{"compound": "a-InGaZnO4 at a low density of 5.53 g/cm³", "system": "O atom (bonded to 2 In and 1 Zn; 1.90 Å from the defect) at an O vacancy holding two H (charge 0; as two H on metals; the missing O was bonded to 4 In; nearest metals In at 2.1 Å, In at 2.3 Å, In at 2.3 Å, In at 2.5 Å and Zn at 3.5 Å)", "method": "LAK on r2SCAN geometries", "remark": "such values missed their lab check; a learned potential made the glass; the structure isn't a minimum in HSE06; the sign means little, as η is near 1", "nuclear quadrupole coupling constant C_Q of ¹⁷O [MHz]": -4.14}